At the PBEsol+D3 level, Ca3NF3 (P21/m) shows a volume of 14.7 Å³ per atom.

At the r2SCAN level, cubic Na₂Pt (#225) shows a volume of 25.2 Å³ per atom.